DFT results

transition-state theory on optB88-vdW//r2SCAN+rVV10 gives the reaction O-H* + HfCl4 → O-HfCl3* + HCl at a full inhibitor layer of butylamine (bound by BuNH2 + OH* → C4H10N* + H2O; 4.2 per nm²), less one molecule per cell, on amorphous HfO2 with 6.7 OH per nm² (1.19 nm² cell, gas at 10 Pa) (remark: not checked against measurements; an unconfirmed saddle; one patch of a glass that a learned potential made; the separated products may be too high; with estimated vibrations) a log10 of the net rate per site in s⁻¹ at 150 °C, ignoring competing reactions of 1.2, a log10 of the net rate per site in s⁻¹ at 250 °C, ignoring competing reactions of 3.4 and a log10 of the net rate per site in s⁻¹ at 350 °C, ignoring competing reactions of 4.0.